Simulation summary

| compound | space group | case | theory | remark | result | observed |
|---|---|---|---|---|---|---|
| GaVO4 | Cmcm | +1.5% uniaxial strain along [100] | rSCAN | - | calculated energy band gap 3.48 eV | - |
| β-gallium monosulfide | - | at p = 2 GPa | HSE06+D3 | - | lattice parameter along the a axis 3.554 Å; length of lattice vector c 15.10 Å; density ρ 4.093 g/cc; avg. NN distance r_NN 2.313 Å; shortest bond length from S to its first coordination sphere 2.313 Å; distance from sulfur to the furthest atom in its first coordination sphere 2.313 Å | GaS (P63/mmc) at ambient pressure: a = 3.59 Å; GaS (hexagonal (lamellar), P63/mmc) at ambient pressure: density 3.86 g/cm³ |
| cubic Ga1 O3 Y1 | Pm-3m | - | DFT-PBEsol | - | average volume per atom 10.9 Å³/atom | - |
| MnPdPtO6 | P-31c | - | revPBE0 | - | magnetization M 0.33 μB per atom | - |
| rhombohedral elemental phosphorus | R-3m | +2.4% axial strain in the [0001] direction | r²SCAN+D3(BJ) | - | E(ε) − E(0) 0.826 meV/atom; σ (uniaxial, tension positive) 0.397 GPa | - |
| monoclinic Mg3 O8 Si2 Sn1 | C2/m | - | DFT (LDA) | doubtful: it includes the strain energy of another functional's geometry | enthalpy of formation -2.76 eV/atom | - |
| rhombohedral Au1 O2 Sc1 | R-3m | using the AgScO2 cell parameters | evGW@r²SCAN | - | calculated energy band gap 3.52 eV | - |
| rhombohedral In1 Rh4 Sc2 Zn1 | R-3m | - | PET-OMat-S (machine-learned potential) | - | enthalpy of formation -0.78 eV/atom | - |